Formula, Method, Remark, Refractive index at 633 nm
amorphous B39H35N26 (density 1.960 g/cm³), r2SCAN with HSE06's shift, a learned potential made the glass; this method failed a lab check: refractive index, 2.075